ordered SrGa1.5Al0.5 (space group P-6m2, hexagonal) by r²SCAN → resistivity times mean free path along worst axis 41.9 ×10⁻¹⁶ Ω m²
MoCeO4Br (space group Pc, monoclinic) by r2SCAN+U → magnetisation 0.10 T